First-principles data

r2SCAN+rVV10 gives Au2NpBr6 [C2/c] an average Bader charge of Au of 0.22 e, an average Bader charge of Np of 2.11 e and an average Bader charge of Br of -0.43 e.

r2SCAN+rVV10 predicts that K2Eu2BiSb [P4mm] has an electron effective mass mn* (density of states) of 0.55 m_0, an effective DOS Nc (T = 300 K) of 1e+19 cm^-3, an energy of the next same-spin conduction band above the lowest conduction band of 0.05 eV, a separation between Ec↑ and Ec↓ of 0.33 eV, a mdh* of 41 m_0 and an effective valence band density of states (300 K) of 6.5e+21 cm^-3.

r²SCAN gives ZrTi3Nb [C2/m] a Zr 4d PDOS at EF (states/eV/Zr atom) of 1.14, a Ti 3d PDOS at EF (states/eV/Ti atom) of 1.25 and a Nb 4d PDOS at EF (states/eV/Nb atom) of 0.90.

r²SCAN predicts that Ba2Ga6O11 [Pnnm] has an energy above the ground-state hull of 0.0 meV per atom, an energy of cohesion of 5.12 eV/atom and a D_calc of 5.59 g/cc.

r²SCAN predicts that Mo3Al4Ge2 [C2] has a DOS at EF of 0.33 per eV per atom.

r²SCAN gives YPtSn3 [Cmmm] a Vzz at the Y nucleus of 1.49 ×10²¹ V/m² and an EFG asymmetry (Y) of 0.29.

r²SCAN gives LaY2Cu6 [P6/mmm] a resistivity–mean free path product along the worst axis of 13.1 ×10⁻¹⁶ Ω m².

r2SCAN+rVV10 predicts that PbC2O4 [P-1] has a linear pressure coefficient of Eg of -92.6 meV/GPa, a calculated change in band gap per unit volumetric strain of 2.49 eV, a calculated direct band gap deformation potential ∂Eg,dir/∂ln V of 2.52 eV and a modulus of hydrostatic compression of 26.9 GPa.

r²SCAN predicts that Hf3Mn2Ga [P4/mmm] has a resistivity–mean free path product along the worst axis of 45.0 ×10⁻¹⁶ Ω m².

r²SCAN predicts that TmZnGa [P63/mmc] has an interband contribution to ε2 at 3 eV of 11 and an interband contribution to ε2 at 5 eV of 10.

r²SCAN predicts that RhAg2Ga8 [C2/m] has an interband contribution to ε2 at 0.5 eV of 71, an interband contribution to ε2 at 0.75 eV of 52, an interband contribution to ε2 at 1 eV of 49, an interband contribution to ε2 at 1.25 eV of 45, an interband contribution to ε2 at 1.5 eV of 38 and an interband contribution to ε2 at 2 eV of 39.

r2SCAN shifted to the HSE06 gap gives 6H-SiC [P63mc] an energy at which direct absorption first reaches 1 per micrometre of 4.63 eV, a calculated absorption onset energy minus bandgap of 1.72 eV, an energy at which direct absorption first reaches 10 per micrometre of 5.46 eV, a direct absorption coefficient at 589 nm of 0.00 per μm and a η_max of an ideal 0.5 μm thick solar cell (direct transitions only) of 0.0 %.

HSE gives C6H16In2N2Se5 [C2/c] a calculated electronic band gap of 2.80 eV.

r²SCAN gives TmPdAs [Pnma] an absorption cross section per unit volume of a small sphere in water from 400 to 700 nm of 10 μm²/μm³ and an absorption cross section per unit volume of a small sphere in water from 700 to 1350 nm of 2.6 μm²/μm³.

r²SCAN predicts that Mg5Ga2Sn [I4/mcm] has a plasma frequency of 4.78 eV, a √⟨v_F²⟩ of 6.94 ×10⁵ m/s, a ρ·λ of 16.6 ×10⁻¹⁶ Ω m², a minimum unscreened plasma frequency of 4.65 eV, a ħω_p (max) of 5.02 eV and a ρλ product along the best axis of 16.3 ×10⁻¹⁶ Ω m².

r2SCAN+rVV10 predicts that C11H21NO7 [P21] has an energy above the ground-state hull of 152 meV per atom, an energy of cohesion of 4.44 eV/atom and a D_calc of 1.43 g/cc.